Computed values

compound	symmetry	method	result
orthorhombic Sr2ZrSe4	Pbam	r2SCAN+rVV10	magnitude of the Zr quadrupole coupling constant 36.0 MHz; position of the highest-frequency peak in the zirconium NQR spectrum 10.7 MHz
hexagonal SrAg2Au3	P6/mmm	DFT (r2SCAN)	450 nm reflectance 40 %; 550 nm reflectance 74 %; 633 nm reflectance 79 %; 650 nm reflectance 80 %
orthorhombic BaYVO4	Pnma	r2SCAN+U	E_hull 0.0 meV/atom; crystal density 5.89 g/cm^3
tetragonal Y2Pd3AgSi4	P-4m2	DFT (r2SCAN)	interband ε_2 at 3 eV 10; interband ε_2 at 5 eV 7.3